Calculated properties

With RPBE at r2SCAN's lattice, we obtain for a vacancy of O next to interstitial H in rutile GeO2 (P42/mnm) (charge +1, C2v symmetry, local vibrational mode: the highest of 3) (remark: the H fills the vacancy) a harmonic wavenumber of 1294 cm-1.
With G0W0@ωB97X-D3(BJ)//ωB97X-D3(BJ), we obtain for gaseous SiH2(vinyl) (name: dihydrido(vinyl)silicon) (remark: not checked against measurements) a binding energy of occupied level 7 (counted from the highest, with levels of like energy grouped) of 15.8 eV, a binding energy of occupied level 8 (counted from the highest, with levels of like energy grouped) of 17.1 eV, a binding energy of occupied level 9 (counted from the highest, with levels of like energy grouped) of 17.5 eV, a binding energy of occupied level 10 (counted from the highest, with levels of like energy grouped) of 19.6 eV and a binding energy of occupied level 11 (counted from the highest, with levels of like energy grouped) of 24.5 eV.
Calculations on interstitial H in amorphous In-Sn oxide (In:Sn = 1:1) with HSE06 (remark: a learned potential made the glass; not checked against measurements) yield a standard deviation over sites of the lowest single-hop barrier (charge +1, the proton moves to another O) of 0.37 eV.
With r2SCAN+rVV10, we obtain for the reaction Fe(CO)5 → Fe(CO)4* + CO (neutral ligand's displacement) on hydroxylated α-Al2O3(0001), with 15.3 bridging OH per nm² (1.37 nm² cell) (remark: not checked against measurements) an activation barrier (from the adsorbed state) of 1.84 eV, a transition-state energy (relative to the separated reactants) of 1.25 eV, a reverse barrier (from the adsorbed products) of 0.81 eV and an overall barrier (largest rise from any state to a later one, desorption included) of 1.84 eV.